First-principles data

Cl dopant at the O site of amorphous Ga-Zn-O with cation ratio Ga:Zn = 2:1, in place of an O atom that had three Ga neighbors at 1.84, 1.86 and 1.87 Å, Fermi level at the bottom of the conduction band, with 1/2 Cl₂ and 1/2 O₂ as references by HSE06 (relaxed in HSE06) (remark: a learned potential made the glass; not checked against measurements; one site in one model) => formation energy of the defect in the +1 charge state 3.73 eV
Co(tmeda) adsorbed on Si-terminated CoSi2(111) precovered with 16.1 Si per nm², 1.12 nm² cell, tmeda: tetramethylethylenediamine by optB88-vdW//rev-vdW-DF2 (remark: the same calculation in rev-vdW-DF2 missed its lab check on clean surfaces) => formation energy taking Co(s), CH₄(g), NH₃(g) and H₂(g) as the reference states 4.29 eV, shift in adsorption energy vs. the clean surface (positive if weaker) 0.64 eV
TaCp(NH)(CO) adsorbed on N-terminated ε-TaN(10-11) by rev-vdW-DF2 (remark: this method missed its lab check) => E_form (ref. Ta(s), CH₄(g), H₂O(g), NH₃(g), H₂(g)) 2.58 eV
interstitial O in amorphous In-Ga-Zn oxide (In:Ga:Zn = 4:1:1), at a site where it rests at charge 0 as a peroxide ion, with O bonded to Zn at 2.04 Å, In at 2.20 Å, In at 2.46 Å, and O bonded to In at 2.10 Å, In at 2.35 Å, Fermi level at the conduction band minimum, against ½O2 by DD-PBE0 (remark: a learned potential made the glass; not checked against measurements, and a related check on crystals missed; one site in one model) => formation energy of the defect in the 0 charge state 1.05 eV, formation energy of the defect in the -2 charge state -1.10 eV
Al(EtCp)Cl adsorbed on Al/Ir-terminated IrAl(110) by rev-vdW-DF2 (remark: this method missed its lab check) => formation energy taking Al(s), CH₄(g), HCl(g) and H₂(g) as the reference states 2.61 eV
an interstitial O2 molecule in amorphous In-Ga-Zn oxide (In:Ga:Zn = 2:3:1), at a site beside a void where it rests at charge 0 as a triplet O2 molecule, with O bonded to no metal, and O bonded to no metal, Fermi level at the conduction band minimum, against O2 gas by HSE06 (remark: a learned potential made the glass; not checked against measurements, and a related check on crystals missed; without dispersion; one site in one model) => formation energy of the defect in the 0 charge state 1.23 eV, formation energy of the defect in the -1 charge state 0.39 eV
F interstitial in amorphous In-Zn-O (In:Zn = 1:3), at a site where it rests at charge -1 as a fluoride ion, with F bonded to In at 2.27 Å, Zn at 2.31 Å, Zn at 2.34 Å, In at 2.39 Å, Fermi level at the conduction band minimum, against ½F2 by HSE06 (remark: a learned potential made the glass; not checked against measurements; one site in one model) => formation energy of the defect in the -1 charge state -2.56 eV
CCHCHCHC on Si-terminated TaSi₂(101̄2) by rev-vdW-DF2 (remark: this method missed its lab check) => reaction energy of formation from gaseous CH₄ and gaseous H₂ 5.36 eV
Ni(CH2CHCH)Cp adsorbed on Ni-terminated δ-Ni2Si(100) (axes b < a < c) by RPBE//rev-vdW-DF2 (remark: the same calculation in rev-vdW-DF2 missed its lab check) => formation energy relative to Ni(s), CH₄(g) and H₂(g) 9.75 eV
a-InGaZnO₄ with interstitial F, site of a threefold-coordinated fluoride anion at charge -1, F bound to Zn at 2.02 and 2.06 Å and In at 2.31 Å, EF at the bottom of the conduction band, ½F₂ reference by HSE06 (relaxed in HSE06) (remark: a learned potential made the glass; not checked against measurements; one site in one model) => formation energy of the defect in the -1 charge state -3.05 eV
N dopant at the O site of amorphous Ga-Zn-O with cation ratio Ga:Zn = 5:1, in place of an O atom that had three Ga neighbors at 1.87, 1.93 and 1.95 Å, Fermi level at the bottom of the conduction band, with 1/2 N₂ and 1/2 O₂ as references by HSE06 (remark: a learned potential made the glass; not checked against measurements, and a related check on crystals missed; a single hole may be bound too weakly; one site in one model) => formation energy of the defect in the 0 charge state 4.70 eV
F interstitial in amorphous In-Ga-O (In:Ga = 1:5), site occupied as fluoride at defect charge -1, F bound 1.96 Å from Ga and 2.23 Å from In, electron chemical potential at the CBM, ½F₂ reference state by HSE06 (remark: a learned potential made the glass; not checked against measurements; one site in one model) => formation energy of the defect in the -1 charge state -3.24 eV
cyclo-CH₂CH₂CHCHCH adsorption structure on Ru(0001) by optB88-vdW//rev-vdW-DF2 (remark: the same calculation in rev-vdW-DF2 missed its lab check) => reaction energy of formation from gaseous CH₄ and gaseous H₂ 3.62 eV
nitrogen-on-oxygen substitutional defect in amorphous indium-gallium-zinc oxide (In:Ga:Zn molar ratio of 1:3:2), in place of an O atom that had three Ga neighbors at 1.87, 1.87 and 1.88 Å, Fermi level at the bottom of the conduction band, with 1/2 N₂ and 1/2 O₂ as references by DD-PBE0 (remark: a learned potential made the glass; not checked against measurements, and a related check on crystals missed; one site in one model) => formation energy of the defect in the +1 charge state 6.85 eV, formation energy of the defect in the -1 charge state 3.01 eV
O vacancy near the interface of ZrO₂/SiO₂ on the Si(001) substrate, 2.2 Å into the amorphous SiO2 from interface 1, the upper (001) face of Si against SiO2, at a site bonded to 2 Si, Fermi level at the VBM of Si, against O2 molecules by HISS (remark: one site in one model; not checked against measurements) => formation energy, charge state 0 5.91 eV
a-SiO₂/a-InGaZnO₄ interface with a nearby oxygen vacancy, mixed Ga/In/Zn coordination (1/1/1), 2.2 Å inside a-InGaZnO₄ from interface 1, EF at the top of the a-InGaZnO₄ valence band, μ set by molecular O₂ by r2SCAN (remark: one site in one model; not checked against measurements) => formation energy, charge state +1 2.82 eV, formation energy, charge state 0 3.82 eV